Simulation summary

Ge2Al2S5 in P-3m1, #164, 2D sheet, N = 2 layers by rev-vdW-DF2 (remark: doubtful) => density of electronic states g(E) within roughly 0.2 eV on either side of the Fermi level 0.030 states/eV per atom
ordered SnS0.5Se1.5 in P2_1/m, #11 by r2SCAN+D3(BJ) => mean interlayer d-spacing 6.190 Å
(110) CoCu2 surface in C2/m, #12, 9.4 Å thick layer by PBEsol => magnetic moment 0.5 μ_B/atom
AlBSb2 in P-4m2, Si substituting for B, 1 in 8 by LDA => theoretical gap between the highest occupied and lowest unoccupied levels 0.000 eV
ordered InTe0.5Se0.5 in R3m, #160, 2D sheet, N = 2 layers by PBE+D3(BJ) (remark: doubtful) => VBM depth below vacuum 5.1 eV
(11-20) GaAlNAs surface in P3m1, #156, 5.3 Å thick layer by PBEsol => theoretical direct gap E_g,dir 1.142 eV
AgTiGe, (10-10)-oriented film, approximately 12 Å thick, indexed in the ordered unit cell, with Pd on the outermost Ag sites by PBE => magnetic moment 0.1 μ_B/atom
(110) silver surface, 5.7 Å thick layer by PBEsol => theoretical VBM–CBM gap 0.0 eV [expt.: bulk Ag (Fm-3m): band gap 0 eV (a metal, no gap)]
ordered Mg0.5Zn0.5F2, (100)-oriented film, ~13 Å thick ({110} of the parent tetragonal lattice), outermost F replaced by Br by PBE => theoretical VBM–CBM gap 0.0 eV
(11-20) Cd2AsCl surface in P3m1, #156, 6.6 Å thick layer by revPBE+D3(BJ) => electron affinity 4.0 eV
TiMoN in Imma, #74 by PET-OMat-S (machine-learned potential) => lowest q = 0 optical phonon frequency ν_opt (minus sign if imaginary) 128.4 cm-1
(001) titanium dioxide surface in Pnma, #62, 18.0 Å thick layer by PBEsol => electron affinity 4.0 eV [expt.: TiO2 (phase not stated): electron affinity 4.1 eV]